DFT results

Formula & Space group & System & Method & Adsorption energy of CO predicted by a machine-learned interatomic potential on its own optimized structure, with no DFT optimization [eV] \\
\hline
NdRh2As & Cmcm & (010) surface, slab: large & learned potential, on a structure that it relaxed and DFT didn't & -1.86 \\